[r2SCAN] alpha-Al2O3 (R-3c), Ni on Al's site, net spin 2 μB at charge -1 and 1 μB at charge -2 (remark: this method missed its lab check): E(-2/-1) - E_VBM = 6.40 eV, E_CBM - E(-2/-1) = 0.75 eV
[DD-RSH-CAM] wurtzite BeO (P63mc), Bi on Be's site (remark: spin-orbit coupling matters here, and is left out; the host's gap may be too wide): E(-1/0) - E_VBM = 8.13 eV, E_CBM - E(-1/0) = 3.53 eV, E(-2/-1) - E_VBM = 8.99 eV, E_CBM - E(-2/-1) = 2.67 eV, E(-3/-2) - E_VBM = 9.26 eV, E_CBM - E(-3/-2) = 2.40 eV
[DD-RSH-CAM] SnZn₂O₄ (P4₁22), Pᵢ center (remark: a lower state may be missing; an unsure finite-size correction; the host's gap may be too wide; this method missed its lab check): E(+3/+5) - E_VBM = 3.21 eV, E_CBM - E(+3/+5) = 1.57 eV
[r2SCAN with HSE06 band edges] AlGa₃P₄ (P4̄3m), Sn(P) center, chemically ordered alloy (remark: this method missed its lab check): E(0/+1) - E_VBM = 0.43 eV, E_CBM - E(0/+1) = 1.85 eV, E(-1/0) - E_VBM = 0.79 eV, E_CBM - E(-1/0) = 1.50 eV
[HSE06] cubic ordered AlSb0.75As0.25 (P-43m, no. 215), substitutional Bi impurity at the Al site, alloy with ordered site occupancies (remark: spin-orbit coupling matters here, and is left out): E(0/+1) - E_VBM = 0.58 eV, E_CBM - E(0/+1) = 0.85 eV
[DD-r2SCAN] ZnSe, Hᵢ center, total magnetic moment 1 μB for q = 0 and 0 μB for q = -1 (remark: one charge is never the lowest (negative U)): E(-1/0) - E_VBM = 1.37 eV, E_CBM - E(-1/0) = 1.44 eV
[r2SCAN] monoclinic HfO₂ (P2₁/c), S(O)–Mg(Hf), energetically preferred configuration in each charge state (remark: its two charges lie on unlike sites or axes; not checked against measurements): E(0/+2) - E_VBM = 1.71 eV, pressure coefficient of ε(+2/0) − E_V = 9 meV/GPa, shift per unit pressure of the (+2/0) trap depth measured from the conduction band edge, E_C − E_T = -3 meV/GPa
[r2SCAN] ZrHfO₄ (Pc), Hᵢ–Sc(Hf), ordered alloy, lowest-energy configuration for each charge state (remark: one charge would lose its carrier to a band; not checked against measurements): E(0/+1) - E_VBM = -0.09 eV, pressure coefficient of ε(+1/0) − E_V = -2 meV/GPa, shift per unit pressure of the (+1/0) trap depth measured from the conduction band edge, E_C − E_T = 15 meV/GPa
[G0W0@r2SCAN + r2SCAN relaxation energies] hafnon (HfSiO₄), Zr(Si) center (remark: less sure for a partly filled d or f shell; an unsure finite-size correction; the carriers may be the host's own; a charge may not be stable; the host's gap may be too narrow; not converged with the cell's size; not checked against measurements): E(-4/-2) - E_VBM = 7.61 eV
[r2SCAN] single Ag interstitial in borosilicate glass containing four B per 15 Si atoms, cell average, taking the minimum-energy configuration from each cell (remark: not checked against measurements; the glass is a bond-switching model): E(0/+1) - E_VBM = 3.94 eV, E(-1/0) - E_VBM = 4.97 eV
[r2SCAN+rVV10] C on Se's site beside a vacancy of Se in the same plane in free-standing monolayer 2H-MoSe2 (remark: such values missed their lab check): E(0/+1) - E_VBM = -0.22 eV, E_CBM - E(0/+1) = 1.79 eV, ε(+1/0) − E_vac = -5.80 eV, E(-1/0) - E_VBM = 0.99 eV, E_CBM - E(-1/0) = 0.58 eV, ε(0/-1) − E_vac = -4.59 eV
[DD-r2SCAN] GaP, Pt(Ga) center, total magnetic moment 2 μB for q = +1 and 3 μB for q = 0 (remark: the spin is unsure): E(0/+1) - E_VBM = 0.33 eV, E_CBM - E(0/+1) = 2.02 eV
[DD-RSH-CAM + a hydrogenic model with r2SCAN's band mass] galena (PbS) (Fm3̄m), Ta(Pb) center (remark: spin-orbit coupling matters here, and is left out; less sure for a partly filled d or f shell; this method missed its lab check): E(+2/+3) - E_VBM = 0.59 eV, E_CBM - E(+2/+3) = 0.00 eV, E(+1/+2) - E_VBM = 0.59 eV, E_CBM - E(+1/+2) = 0.00 eV, E(0/+1) - E_VBM = 0.59 eV, E_CBM - E(0/+1) = 0.00 eV
[HISS] zinc-blende SiGe (F-43m), interstitial H next to interstitial O, an ordered alloy, net spin 0 μB at charge +1 and 1 μB at charge 0, in a metastable form at charge +1 (remark: one charge is never the lowest (negative U); this method missed its lab check): E(0/+1) - E_VBM = 0.95 eV, E_CBM - E(0/+1) = 0.40 eV
[HSE06] oxygen interstitial in melt-quenched amorphous InGaZnO₄ (3 K/ps), at a site where it rests at charge 0 as a peroxide ion, with O bonded to Ga at 2.01 Å, In at 2.19 Å, In at 2.30 Å, and O bonded to Zn at 1.96 Å, In at 2.42 Å (remark: a learned potential made the glass; not checked against measurements, and a related check on crystals missed; one site in one model): E(-2/0) - E_VBM = 1.75 eV
[HSE06] Zn₃MgSe₄ (P4̄3m), Sn(Mg) center, chemically ordered alloy (remark: the host's gap may be too narrow): E(+1/+2) - E_VBM = 1.44 eV, E_CBM - E(+1/+2) = 1.20 eV, E(0/+1) - E_VBM = 1.74 eV, E_CBM - E(0/+1) = 0.89 eV